## O2S2Sr2Zr (I4/mmm, #139)
HSE06 results
E_form: -2.80 eV atom⁻¹

## Al2Mg2Te5 (P-3m1, #164)
r2SCAN results
calculated min. direct gap: 1.349 eV

## half-Heusler TiNiGe (F-43m), +0.8% uniaxial strain along [111]
SevenNet-l3i5 (machine-learned potential) results
E_strained − E_unstrained: 0.412 meV/atom
uniaxial tensile stress (negative in compression): 1.116 GPa

## Pb2Se4SnZn (Pm, #6)
HSE06 results
strong-absorption edge at α = 10 × 10⁴ cm⁻¹: 2.338 eV
optical reflectance for 589 nm light: 29.86 %
n(589 nm): 3.407
absorption index k at 589 nm: 0.086
n(193 nm): 1.381
absorption index k at 193 nm: 1.911

## lead(II) zirconate (PbZrO3) (Amm2, #38), +3% shear strain between [100] and [010]
PBEsol results
orientationally averaged effective hole mass (harmonic average): 0.573 m_0
E_strained − E_unstrained: 2.746 meV/atom
shear stress: 2.028 GPa

## ordered Be3Cd0.5Hg0.5Se4 (F-43m, #216)
PBEsol results
c44: 41.55 GPa
median optical transition energy: 5.678 eV
Poisson's ratio (Voigt–Reuss–Hill average): 0.294
polycrystalline P-wave velocity: 4.690 km/s
shear sound speed (polycrystalline): 2.534 km/s
Debye temperature (elastic): 312.3 K

## In2ZrSe3 (P21/m)
rev-vdW-DF2 results
E_form: -0.85 eV atom⁻¹

## Ga2Pd3 (P-3m1, #164), on the lattice of Au3Ga2
r2SCAN results
electronic density of states near the Fermi level (within about 0.2 eV): 0.550 states/eV per atom

## AlAu5 (Pmmn, #59)
MACE-MPA-0 (machine-learned potential) results
E_form: -0.16 eV atom⁻¹

## Ge4Sn4S2Te5Se (P2/m)
LAK results
calculated band gap: 0.00 eV

## CrF6Tl (R-3, #148), +1.5% biaxial strain in the (0001) plane, other dimensions held
PBEsol results
mean nearest-neighbour distance: 1.935 Å
distance from fluorine to the closest atom in its first coordination shell: 1.897 Å
largest F–ligand distance in the first coordination shell: 1.897 Å

## C5HfTi3W (R3m, #160)
PET-MAD-S 1.6 (machine-learned potential) results
c44: 185.6 GPa
Poisson's ratio (Voigt–Reuss–Hill average): 0.212
polycrystalline P-wave velocity: 7.254 km/s
shear sound speed (polycrystalline): 4.385 km/s
Debye temperature (elastic): 655.2 K

## C12H8O4S4 (C2221, #20), -1.2% biaxial strain in the (001) plane
rVV10 results
E_strained − E_unstrained: 0.751 meV/atom
avg. in-plane stress (+ = tension): -0.987 GPa

## CuN2Ti (Pnma, #62)
r2SCAN results
atomic volume: 10.9 Å³/atom

## BeHg2Se2Te (P3m1, #156)
r2SCAN results
remark: doubtful: so small a gap may close between the k-points
calculated band gap: 0.08 eV

## GaRu2V (Fm-3m, #225)
MS0 results
electronic density of states near the Fermi level (within about 0.4 eV): 0.201 states/eV per atom

## ordered In0.5Al0.5Se (R-3m, #166)
optB88-vdW results
electronic density of states near the Fermi level (within about 0.2 eV): 0.058 states/eV per atom
Voigt–Reuss–Hill shear modulus: 23.24 GPa
Young's modulus (Voigt–Reuss–Hill average): 60.08 GPa
c11: 86.86 GPa
c12: 28.96 GPa
c13: 29.02 GPa

## bismuth orthotantalate (BiTaO4) (Cmc21, #36)
WC results
remark: doubtful: it includes the strain energy of another functional's geometry
E_form: -2.26 eV atom⁻¹

## ordered BeCdSe1.5Te0.5 (C2, #5)
HSE06 results
calculated min. direct gap: 2.450 eV

## Cu3In2 (P-3m1, #164)
BEEF-vdW results
electronic density of states near the Fermi level (within about 0.2 eV): 0.243 states/eV per atom

## Ag7Fe (I4/mmm, #139)
r2SCAN results
remark: doubtful
electronic density of states near the Fermi level (within about 0.4 eV): 0.451 states/eV per atom

## Co3Hf8Ni (P4/mmm, #123)
PBEsol+DMFT results
calculated band gap: 0.00 eV

## Se2Te (P21, #4)
HSE12s results
calculated band gap: 1.39 eV

## B4CCl6O (R3m, #160), at 0.5 GPa
rVV10 results
remark: doubtful
orientationally averaged effective hole mass (harmonic average): 5.407 m_0

## C26H12Br4GaS14 (P21/m, #11), +1.6% biaxial strain in the (001) plane, other dimensions held
r2SCAN results
electronic density of states near the Fermi level (within about 0.4 eV): 0.057 states/eV per atom

## CoIrZr2 (R-3m, #166)
PBEsol+SOC results
total magnetic moment per atom: 0.00 Bohr magnetons per atom

## LiPdTi8Zn2 (I4/mmm, #139)
HSE06 results
electronic density of states near the Fermi level (within about 0.4 eV): 0.503 states/eV per atom

## Na2Se2Sr (P-3m1, #164), +2% biaxial strain in the (11-20) plane
GLLB-SC results
remark: doubtful
orientationally averaged effective hole mass (harmonic average): 0.855 m_0

## AuIr2Zr (P4/mmm, #123)
PET-OMAD-S (machine-learned potential) results
remark: without LO-TO splitting
highest Γ-point phonon frequency: 196 cm⁻¹

## RhSnTe (P21/c, #14), at 1 GPa
HSE06 results
calculated min. direct gap: 0.698 eV

## MnCu14Sn (P4/mmm)
PBEsol results
E_form: 0.05 eV atom⁻¹

## Lu2Pd3Si4Zn (P-4m2, #115)
PBEsol results
E_form: -0.79 eV atom⁻¹